monoclinic ordered Hf0.75Ti0.25O2 (C2/m), -1.6% isotropic strain within the (001) plane; DFT-PBEsol; mean atomic volume: 11.8 A^3/atom